Computed values

Task: estimate the HSE06 on r2SCAN geometries result for an O atom (bonded to 2 In and 2 Ga; 2.93 Å from the defect) at an O vacancy holding one H (charge +1; as H on metal; the missing O was bonded to 4 In; nearest metals In at 2.2 Å, In at 2.2 Å, In at 2.5 Å, In at 2.6 Å and Ga at 3.6 Å) in amorphous ternary oxide containing indium and gallium in a mole ratio of 2 to 1 (remark: such values missed their lab check; a learned potential made the glass).
Answer: quadrupole coupling C_Q of ¹⁷O 3.42 MHz

Q: What does r2SCAN on HSE06 geometries give for a nearest-neighbor Sc_Hf–C_O pair in polar orthorhombic hafnium dioxide (space group #29) (charge 0, spin 1/2, on the O site with 3 Hf at a mean 2.10 Å, about C1 symmetry, nucleus: Sc with 6 O at 2.05 to 2.31 Å and 1 C at 2.21 Å, part of the defect, 2.21 Å from the atom with the most spin) (remark: transition-metal guests' couplings missed their lab check; this charge is never the stable one; the electron may be partly the host's own)?
A: The isotropic ⁴⁵Sc hyperfine coupling a is -0.54 MHz and the axial ⁴⁵Sc hyperfine coupling b (A∥ = a + 2b) is 3.83 MHz.

Task: estimate the transition-state theory on HSE06-D3(BJ) on r2SCAN+rVV10 geometries result for one Ne atom on free-standing monolayer 1H-MoSe2 with one Se vacancy in the upper face (remark: not checked against measurements; bonds of the sheet break open; new bonds form within the sheet; rough, by a factor of ten or more; no tunnelling).
Answer: log10 of the rate of crossing the barrier through the sheet in s⁻¹ (per opening, from the gas at 1 bar, 25 °C) -93.5 and log10 of the rate of crossing the barrier through the sheet in s⁻¹ (per opening, from the gas at 1 bar, 400 °C) -37.9

Q: What does r2SCAN + one-dimensional multiphonon theory with HSE06 coupling give for the B_i defect in α-quartz silicon dioxide (net spin 1 μB at charge +2 and 0 μB at charge +1, in a metastable form at charge +1) (remark: one charge is never the lowest (negative U); one vibration describes it poorly; other routes probably dominate; depends on where the coupling is taken; such values missed their lab check badly, and real capture can be far faster)?
A: The direct multiphonon capture cross-section at 300 K (electron capture at charge +2) is 3.4e-16 cm².

Q: What does r2SCAN ΔSCF on r2SCAN+rVV10 geometries give for a Zr atom (in C9H17N2Zr; bonded to 2 N and 5 C, and to Si of the surface) of the adsorbed product of the step Si-H* + ZrCp(NMe2)3 → Si-Zr(C5H5)(NMe2)2* + HNMe2 on H-terminated Si0.5Ge0.5(100)-(2×1) (one H per dimer atom) (coverage 0.82 per nm²) (remark: not checked against measurements; one random arrangement of the alloy; the product may have lower forms; less sure for a transition metal in a compound)?
A: The core-level Zr 3d5/2 binding-energy shift (relative to Zr bonded to 3 N and 5 C in gaseous ZrCp(NMe2)3) is -0.30 eV, the initial-state part of the Zr 3d5/2 shift (relative to Zr bonded to 3 N and 5 C in gaseous ZrCp(NMe2)3) is 1.18 eV and the final-state (screening) part of the Zr 3d5/2 shift (relative to Zr bonded to 3 N and 5 C in gaseous ZrCp(NMe2)3) is -1.48 eV.

Task: estimate the DFT (r2SCAN) result for an O atom (bonded to 4 Zn; 3.83 Å from the defect) at interstitial H (charge -1; as a hydroxyl; nearest metals Zn at 2.4 Å, Zn at 2.4 Å, Zn at 2.5 Å, Zn at 2.6 Å and Zn at 2.6 Å) in amorphous ternary oxide containing indium and zinc in a mole ratio of 1 to 5 (remark: not checked against measurements; a learned potential made the glass; it may ionize in a larger cell; metals trap two of the electrons, and in HSE06 such forms are almost never as stable as charge +1; includes a lasting rearrangement of the glass; without the cell's charged background, about 0.2 eV higher per unit of positive charge; with the core hole its sign may differ).
Answer: initial-state O 1s binding-energy shift (relative to its element's mean in the defect-free film) 0.12 eV and initial-state O 1s binding-energy shift (relative to the same atom without the defect) 0.09 eV

Task: estimate the RPBE on r2SCAN geometries result for vacancy-mediated migration of Pt in tungsten monocarbide (WC) (space group #187) (on C's site, paired with a vacancy of C, rich limits set by the pure elements or spontaneous vacancies, ignoring other compounds) (remark: the same calculation in r2SCAN missed its lab check; an upper bound; diffusion in real samples may be far faster).
Answer: activation energy of diffusion with equilibrium vacancies (W-rich) 4.72 eV and activation energy of diffusion with equilibrium vacancies (C-rich) 5.13 eV

Task: estimate the PBEsol ΔSCF on r2SCAN geometries result for Nb on Mo's site next to O on S's site in 2H-MoS2 (space group P63/mmc) (2H polytype, at the measured lattice, charge -1, atom: Nb with 1 O at 2.08 Å and 5 S at 2.44 to 2.45 Å, part of the defect) (remark: such values missed their lab check, which had only other elements).
Answer: core-level Nb 3d binding-energy shift (relative to Nb on Mo's site at charge -1) 0.22 eV